Calculated properties

Within rVV10, a sheet of AlB3N4 is found to have an electron affinity χ of 1.76 eV.
ordered Ga0.25Al0.75As (No. 38) was studied in revPBE (remark: doubtful: it includes the strain energy of another functional's geometry), where its E_f equals -0.45 eV per atom.
Tin-site bismuth in SrSnO3 (strontium stannate) (No. 74) (1 in every 6 substituted) was studied in PBEsol, where its energy of substitution equals 2.69 eV.
Experimentally, MgSnO3 (R-3) has a = 5.234 Å (rhombohedral). ilmenite-type MgSnO3 (R-3) was studied in r2SCAN, where its density equals 5.623 g/cm3, its average nearest-neighbor distance equals 2.040 Å, its a equals 5.267 Å, its cell parameter along the c axis equals 14.09 Å and its average distance from Mg to its 6 nearest neighbors equals 2.122 Å.
A neutral sulfur-on-tellurium antisite (9-fold site) in PtPdTe2S2 (No. 6) (supercell size: 24 atoms, reference: pure elements) was studied in LDA (remark: doubtful: it includes the strain energy of another functional's geometry), where its ΔEf equals 0.15 eV.
HfZrTiGeO8 (No. 82) was studied in r2SCAN (remark: doubtful: it includes the strain energy of another functional's geometry), where its energy relative to the composition-weighted average of HfZrTi2O8 and HfZrGe2O8 in their I-4 forms equals -7.364 meV atom⁻¹.
Within PBE, Pd2PtNi12 (No. 12) is found to have a DOS within ~0.4 eV of EF of 1.525 states/eV per atom, a degree of spin polarisation around EF of -65.67 %, a maximum atom-resolved spin moment of 0.750 μ_B and an energy relative to the composition-weighted average of PdNi4 and PtNi4 in their R-3m forms of -1.511 meV atom⁻¹.
Within PBE, the (0 0 1) face of NiCu (No. 129) (21.1-Å-thick slab) is found to have a density of states at the Fermi energy of 1.296 states/eV per atom, a degree of spin polarisation around EF of -67.81 % and a maximum atom-resolved spin moment of 0.453 μ_B.